First-principles data

Crystal, System, Method, Remark, Result
amorphous Ga-Zn oxide (Ga:Zn = 2:1), "O atom (neighbours Zn at 1.86 Å (which has 3 O), Ga at 1.90 Å (4 O), Ga at 1.90 Å (4 O); 3.92 Å from the defect) at an O vacancy (charge +2; the missing O was bonded to 2 Ga and 1 Zn; nearest metals Ga at 2.0 Å, Ga at 2.3 Å, Zn at 2.5 Å, Ga at 3.1 Å and Ga at 3.4 Å)", HSE06 ΔSCF on r2SCAN geometries, "not checked against measurements; a learned potential made the glass; includes a lasting rearrangement of the glass; without the cell's charged background, about 0.2 eV higher per unit of positive charge", core-level O 1s binding-energy shift (relative to its element's mean in the defect-free film) 0.69 eV
non-crystalline In–Ga–Zn oxide with [In]:[Ga]:[Zn] = 1:4:1, "O atom (neighbours Ga at 1.87 Å (which has 5 O), In at 2.06 Å (5 O), In at 2.13 Å (6 O); 2.66 Å from the defect) at an O vacancy holding one H (charge -1; as H on metal; the missing O was bonded to 2 Ga and 1 Zn; nearest metals Zn at 1.6 Å, Ga at 1.7 Å, Ga at 1.9 Å, Ga at 3.2 Å and Ga at 3.2 Å)", r2SCAN ΔSCF, "not checked against measurements; a learned potential made the glass; metals trap two of the electrons, and in HSE06 such forms are almost never as stable as charge +1; without the cell's charged background, about 0.2 eV higher per unit of positive charge", core-level O 1s binding-energy shift (relative to its element's mean in the defect-free film) -0.76 eV
model 2 of the amorphous SiO2/amorphous InGaZnO4 heterostructure, O atom (bonded to 1 Zn at 1.93 Å and 2 In at 2.06 Å; 2.7 Å from the defect's centre; 2.8 Å into the amorphous InGaZnO4 from the interface) at a Ga vacancy with added H (charge -2; 1.1 Å into the amorphous InGaZnO4 from the interface) in a stack, HSE06 ΔSCF, atoms' shifts narrowly missed their lab check; one small model of the interface; includes a wider rearrangement of the stack; atoms move off their sites, core-level O 1s binding-energy shift (relative to the mean line inside the amorphous InGaZnO4 without the defect) -1.02 eV
non-crystalline In–Ga–Zn oxide with [In]:[Ga]:[Zn] = 3:1:1, "O atom (neighbours In at 2.08 Å (which has 5 O), In at 2.22 Å (6 O), In at 2.44 Å (5 O), In at 2.52 Å (5 O); 3.9 Å from the defect) at an O vacancy holding two H (charge 0; as two H on metals; the missing O was bonded to 3 In and 1 Zn; nearest metals In at 2.1 Å, In at 2.1 Å, Zn at 2.3 Å, In at 2.5 Å and Zn at 2.9 Å)", HSE06 ΔSCF on r2SCAN geometries, not checked against measurements; a learned potential made the glass, core-level O 1s binding-energy shift (relative to its element's mean in the defect-free film) -0.59 eV
nitrided SiO2 on Si(001), added O atom (bonded to 2 Si at 1.62 to 1.64 Å with an angle of 155°; 0.9 Å into the Si from the interface) at a regular Si-Si bond with added O (charge 0; 1.1 Å into the Si from the interface) in a stack, HSE06 ΔSCF, atoms' shifts narrowly missed their lab check; one small model of the interface; includes this model's interface dipole, core-level O 1s binding-energy shift (relative to the mean line inside the amorphous SiO2 without the defect) -1.41 eV
non-crystalline In–Ga–Zn oxide with [In]:[Ga]:[Zn] = 2:3:1, "O atom (neighbours Ga at 1.89 Å (which has 4 O), In at 2.21 Å (4 O), In at 2.30 Å (6 O), In at 2.35 Å (4 O); 2.48 Å from the defect) at an O vacancy holding two H (charge 0; as two H on metals; the missing O was bonded to 1 In and 2 Ga; nearest metals Ga at 2.0 Å, In at 2.1 Å, Ga at 2.5 Å, In at 3.0 Å and Ga at 3.4 Å)", LAK ΔSCF on r2SCAN geometries, not checked against measurements; a learned potential made the glass, core-level O 1s binding-energy shift (relative to its element's mean in the defect-free film) 0.04 eV
non-crystalline In-Zn oxide of metal composition In:Zn = 5:1, "O atom (neighbours In at 2.13 Å (which has 5 O), In at 2.16 Å (5 O), In at 2.28 Å (6 O), In at 2.38 Å (5 O); 2.61 Å from the defect) at interstitial H (charge -1; as H on metal; nearest metals In at 1.9 Å, In at 1.9 Å, In at 2.3 Å, In at 3.0 Å and Zn at 3.6 Å)", LAK ΔSCF on r2SCAN geometries, "not checked against measurements; a learned potential made the glass; usually not the lowest form at this charge; without the cell's charged background, about 0.2 eV higher per unit of positive charge", core-level O 1s binding-energy shift (relative to its element's mean in the defect-free film) -0.43 eV
non-crystalline In–Ga–Zn oxide with [In]:[Ga]:[Zn] = 3:2:1, "O atom (neighbours In at 2.04 Å (which has 5 O), In at 2.07 Å (5 O), In at 2.28 Å (7 O); 3.88 Å from the defect) at an O vacancy with one H 2.9 Å away (charge -1; as H on metal; the missing O was bonded to 1 In, 1 Ga and 2 Zn; the metals nearest to the vacant site are Ga at 1.7 Å, In at 1.9 Å, Zn at 2.2 Å, Zn at 2.3 Å and In at 3.6 Å)", HSE06 ΔSCF on r2SCAN geometries, "not checked against measurements; a learned potential made the glass; it may ionize in a larger cell; metals trap two of the electrons, and in HSE06 such forms are almost never as stable as charge +1; without the cell's charged background, about 0.2 eV higher per unit of positive charge", core-level O 1s binding-energy shift (relative to its element's mean in the defect-free film) -0.84 eV
SiO2 on 4H-SiC(11-20), O atom (bonded to 3 Si at 1.67 to 1.79 Å; bonded to the added Si; 1.3 Å into the amorphous SiO2 from the interface) at Si on C's site (charge +2; 0.3 Å into the 4H-SiC from the interface) in a stack, PBEsol ΔSCF on HSE06 geometries, atoms' shifts narrowly missed their lab check; one small model of the interface; includes a wider rearrangement of the stack; atoms move off their sites, core-level O 1s binding-energy shift (relative to the same atom without the defect) 2.14 eV; initial-state part of the O 1s shift (relative to the same atom without the defect) 2.01 eV; final-state (screening) part of the O 1s shift (relative to the same atom without the defect) 0.13 eV
clean (110) surface of copper, "O atom (in OH; bonded to H, and to 2 Cu of the surface) of the adsorbed product of the step H2O → OH* + H* (H2O dissociates at a bond to H), areal coverage of 0.93 per square nanometer", RPBE ΔSCF on r2SCAN+rVV10 geometries, not checked against measurements; the product may have lower forms, "core-level O 1s binding-energy shift (relative to O bonded to 2 H in gaseous H2O, after adding the adsorbate-free surface's work function) -5.13 eV"
Pt(111)-electrode/monoclinic HfO2(010)/Pt(111)-electrode structure, O atom (bonded to 3 Hf at 2.02 to 2.22 Å; 2.6 Å from the defect's centre; 3.7 Å into the monoclinic HfO2(010) from the electrode's outer plane) at interstitial O (1.9 Å into the monoclinic HfO2(010) from the electrode's outer plane) in a stack, r2SCAN ΔSCF, atoms' shifts narrowly missed their lab check; one small model of the interface; the shift's zero is unsure by a few tenths of an eV, core-level O 1s binding-energy shift (relative to the mean line 3 to 5.5 Å from the metal in the monoclinic HfO2(010) without the defect) -0.56 eV
low-density amorphous InGaZnO4 (5.53 g/cm³), "O atom (of a hydroxyl; neighbours In at 2.09 Å (which has 5 O), In at 2.18 Å (5 O); H at 0.968 Å; 0.97 Å from the defect) at interstitial H (charge +1; as a hydroxyl; nearest metals In at 2.5 Å, In at 2.6 Å, Ga at 2.9 Å, In at 3.2 Å and In at 3.5 Å)", LAK ΔSCF on r2SCAN geometries, "a learned potential made the glass; without the cell's charged background, about 0.2 eV higher per unit of positive charge", core-level O 1s binding-energy shift (relative to its element's mean in the defect-free film) 1.85 eV